1. Au (Fm-3m), +1% biaxial strain in the (001) plane: EAM (force field) E_strained − E_unstrained 0.643 meV per atom, half-trace of the in-plane stress tensor (compression negative) 0.582 GPa
2. β-cristobalite SiO2 (I-42d), +3% biaxial strain in the (001) plane, other dimensions held: r2SCAN meta-GGA average distance from each atom to its closest neighbor 1.612 Å, min. Si–1NN distance 1.612 Å, longest Si bond length in the first coordination shell 1.612 Å
3. K1 O3 Ta1 (Pm-3m), -1.2% biaxial strain in the (001) plane: DFT (PBEsol) theoretical bandgap 2.11 eV [measured: K1 O3 Ta1 (Pm-3m): band gap 3.5 eV (n-type)]
4. Al3 N1 P2 (P3m1): DFT (PBEsol) (remark: without LO-TO splitting) top zone-centre optical mode 667 cm-1